Simulation summary

- Fe2PtPd [#10]: MVS density of states within about 0.4 eV of the Fermi level 0.622 states/eV per atom, spin polarisation near the Fermi level -60.93 %, largest spin moment on one atom 3.208 μB
- pyrite-type PdN2 [#205], neutral N vacancy (VN), 48-atom cell, Pd-rich: BLYP (remark: doubtful: it includes the strain energy of another functional's geometry) formation energy 2.31 eV
- ScCo4Al8 [#139], neutral Al vacancy (VAl) (next to 5 Al, 4 Co and 1 Sc), 26-atom cell, from the pure elements: DFT-PBEsol (remark: doubtful: it relaxed to a cell whose proportions differ from the given one's by over 8%) formation energy 2.24 eV
- Hf2TiGeO8 [P2]: evGW0@r2SCAN calculated widest gap near the Fermi level 5.822 eV, calculated gap between filled and empty levels 5.822 eV